DFT results

ZrS₂ [P6₃mc], uniaxially strained by +2% along [11-20]
functional: rVV10
atomic volume: 23.6 Å³/atom